Simulation summary

formula & system & method & remark & result \\
\hline
F⁻ attack on a GeCl(OH)$_{2}$-OGeH$_{3}$ cluster representing GeO$_{2}$ with Ge–O bond rupture in aqueous medium & 3 added explicit waters, c(etchant) = 1 mol/L, along the associative path & PBE0-D3(BJ)/SMD//B3LYP-D4 & this method missed its lab check & Gibbs free energy of activation ΔG‡ at 25 °C for the greatest climb from the reactants or any previously reached minimum 60.7 kJ mol⁻¹; per-bond log10 TST rate (rate in s⁻¹) for 1 M etchant at T = 25 °C 2.2 \\
Si–Si oxidation reaction between the HO$_{2}$⁻ anion and the SiH$_{2}$(OH)–Si(OH)$_{3}$ molecular cluster model of silicon in water & 3 additional explicit water molecules, 1 M etchant, stepwise oxidation, alternative to the lowest pathway found & r2SCAN-D4/SMD//B3LYP-D4 & this method missed its lab check & Gibbs free energy of activation ΔG‡ at 25 °C for the greatest climb from the reactants or any previously reached minimum 33.4 kJ mol⁻¹ \\
the aqueous oxidation of the Si-H bond of Si(OH)-H on an edge of a ten-atom cage cut from silicon and capped with H, as on a (100) face (a cluster model of silicon) by peracetic acid & 3 further explicit waters, etchant at 1 mol/L, an alternative to the lowest path found, one-step oxidation & LC-ωPBE-D3(BJ)/SMD//B3LYP-D4 & this method missed its lab check & Gibbs free energy of activation ΔG‡ at 25 °C for the greatest climb from the reactants or any previously reached minimum 146.2 kJ mol⁻¹ \\
hydrolysis of Hf(OH)$_{3}$–OHf(OH)$_{3}$ (a cluster mimicking HfO$_{2}$) at the Hf–O bond promoted by NH$_{3}$(aq) & microsolvated by 3 additional H2O, c(etchant) = 1 mol/L, bond hydrolysis & r2SCAN-D4/SMD//B3LYP-D4 & this method missed its lab check; the metal has fewer neighbors than in many solids, so may react far more easily than its film; the metal may hold too few waters; ωB97M-V's barriers on metals are below measured ones; forms with a further bridge, which can be much lower, were left out & Gibbs free energy of activation ΔG‡ at 25 °C for the greatest climb from the reactants or any previously reached minimum 53.6 kJ mol⁻¹; per-bond log10 TST rate (rate in s⁻¹) for 1 M etchant at T = 25 °C 3.4 \\
Si-H bond cleavage in Si(GeH$_{3}$)(OH)$_{2}$-H (SiGe cluster model) by aqueous OH⁻ & 3 added explicit waters, c(etchant) = 1 mol/L, along the associative path & ωB97M-V/SMD//B3LYP-D4 & this method missed its lab check & Gibbs free energy of activation ΔG‡ at 25 °C for the greatest climb from the reactants or any previously reached minimum 47.6 kJ mol⁻¹; per-bond log10 TST rate (rate in s⁻¹) for 1 M etchant at T = 25 °C 4.5; log k$_{2}$ (Eyring, per bond, k$_{2}$ in M⁻¹ s⁻¹, 25 °C, infinite dilution) 6.3 \\
acidic Si–O hydrolysis (cluster: Si(OH)$_{3}$-OSiH$_{3}$, model for: SiO$_{2}$, etchant: aq. H$_{3}$O⁺) & 3 added explicit waters, c(etchant) = 1 mol/L, along the associative path & DLPNO-CCSD(T)/CBS//B3LYP-D4 plus ωB97M-V/SMD solvation & this method missed its lab check; probably too high, as the hydronium must stay beside the bond & Gibbs free energy of activation ΔG‡ at 25 °C for the greatest climb from the reactants or any previously reached minimum 91.8 kJ mol⁻¹; per-bond log10 TST rate (rate in s⁻¹) for 1 M etchant at T = 25 °C -3.3 \\
Si–N bond cleavage by aqueous H$_{2}$F$_{3}$⁻ in the silicon nitride cluster model SiF$_{3}$-N(SiH$_{3}$)$_{2}$ & 3 added explicit waters, c(etchant) = 1 mol/L, along the associative path & LC-ωPBE-D3(BJ)/SMD//B3LYP-D4 & this method missed its lab check; ωB97M-V's Si-N barriers are far below those from measured etch rates & Gibbs free energy of activation ΔG‡ at 25 °C for the greatest climb from the reactants or any previously reached minimum 36.6 kJ mol⁻¹; per-bond log10 TST rate (rate in s⁻¹) for 1 M etchant at T = 25 °C 6.4 \\
Si-N bond scission by aqueous HF in Si(NH$_{2}$)$_{2}$F-NHSiH$_{3}$ (a model cluster for Si3N4) & extra explicit waters: 4, etchant: 1 M, mechanism: associative, path: alternative to the lowest found & ωB97M-V/SMD//B3LYP-D4 & this method missed its lab check; ωB97M-V's Si-N barriers are far below those from measured etch rates & Gibbs free energy of activation ΔG‡ at 25 °C for the greatest climb from the reactants or any previously reached minimum 72.0 kJ mol⁻¹ \\
aqueous oxidation of the Si-Si bond of Si(OSiH3)2(SiH3)-SiH3 (a cluster model of silicon under its native oxide) by H2O2 & stepwise oxidation mechanism, 3 additional explicit waters, etchant concentration 1 mol/L & r2SCAN-D4/SMD//B3LYP-D4 & this method missed its lab check & Gibbs free energy of activation ΔG‡ at 25 °C for the greatest climb from the reactants or any previously reached minimum 59.3 kJ mol⁻¹; per-bond log10 TST rate (rate in s⁻¹) for 1 M etchant at T = 25 °C 2.4 \\
the aqueous cleavage of the Si-N bond of SiF3-N(SiH3)2 (a cluster model of silicon nitride) by HF & 3 further explicit waters, etchant at 1 mol/L, associative path & LC-ωPBE-D3(BJ)/SMD//B3LYP-D4 & this method missed its lab check; ωB97M-V's Si-N barriers are far below those from measured etch rates & Gibbs free energy of activation ΔG‡ at 25 °C for the greatest climb from the reactants or any previously reached minimum 35.6 kJ mol⁻¹; per-bond log10 TST rate (rate in s⁻¹) for 1 M etchant at T = 25 °C 6.6 \\
the aqueous cleavage of the Si-H bond of Si(SiH3)(OH)2-H (a cluster model of silicon) by OH⁻ & 3 further explicit waters, etchant at 1 mol/L, associative path & PBE0-D3(BJ)/SMD//B3LYP-D4 & this method missed its lab check & Gibbs free energy of activation ΔG‡ at 25 °C for the greatest climb from the reactants or any previously reached minimum 49.1 kJ mol⁻¹; per-bond log10 TST rate (rate in s⁻¹) for 1 M etchant at T = 25 °C 4.2 \\
Si-H oxidation in Si(GeH$_{3}$)$_{2}$(OH)-H (SiGe model cluster) by CH3COOOH(aq) & alternative to the lowest reaction path found, via single-step oxidation, 3 extra explicit waters, c(etchant) = 1 mol/L & r2SCAN-D4/SMD//B3LYP-D4 & this method missed its lab check & Gibbs free energy of activation ΔG‡ at 25 °C for the greatest climb from the reactants or any previously reached minimum 62.0 kJ mol⁻¹ \\
the aqueous cleavage of the Si-N bond of Si(NH2)3-NHSiH3 (a cluster model of silicon nitride) by H2F3⁻ & 3 further explicit waters, etchant at 1 mol/L, an alternative to the lowest path found, associative path & r2SCAN-D4/SMD//B3LYP-D4 & this method missed its lab check; ωB97M-V's Si-N barriers are far below those from measured etch rates & Gibbs free energy of activation ΔG‡ at 25 °C for the greatest climb from the reactants or any previously reached minimum 47.7 kJ mol⁻¹ \\
Si-N bond scission by aqueous H$_{3}$PO$_{4}$ in SiF$_{3}$-NH$_{2}$ (a model cluster for Si3N4) & 3 added explicit waters, c(etchant) = 1 mol/L, along the associative path & ωB97M-V/C-PCM//B3LYP-D4 & this method missed its lab check; another path, with a much lower barrier, may be taken instead; ωB97M-V's Si-N barriers are far below those from measured etch rates & Gibbs free energy of activation ΔG‡ at 25 °C for the greatest climb from the reactants or any previously reached minimum 67.4 kJ mol⁻¹; per-bond log10 TST rate (rate in s⁻¹) for 1 M etchant at T = 25 °C 1.0 \\
the aqueous cleavage of the Si-N bond of Si(NH2)3-NHSiH3 (a cluster model of silicon nitride) by water & 3 further explicit waters, in pure water, associative path & DLPNO-CCSD(T)/CBS//B3LYP-D4 plus ωB97M-V/SMD solvation & this method missed its lab check; ωB97M-V's Si-N barriers are far below those from measured etch rates & Gibbs free energy of activation ΔG‡ at 25 °C for the greatest climb from the reactants or any previously reached minimum 85.9 kJ mol⁻¹; log10 of the reaction rate per bond in 1/s from the Eyring equation for pure water at 25 °C -2.3 \\
HF$_{2}$⁻-induced Si-Si cleavage in water of the SiH$_{2}$-SiH$_{2}$ linkage in the cyclic a-Si model cluster SiH$_{2}$(SiH$_{2}$)$_{3}$ & 3 added explicit waters, c(etchant) = 1 mol/L, along the associative path & PBE0-D3(BJ)/SMD//B3LYP-D4 & this method missed its lab check & Gibbs free energy of activation ΔG‡ at 25 °C for the greatest climb from the reactants or any previously reached minimum 61.1 kJ mol⁻¹; per-bond log10 TST rate (rate in s⁻¹) for 1 M etchant at T = 25 °C 2.1 \\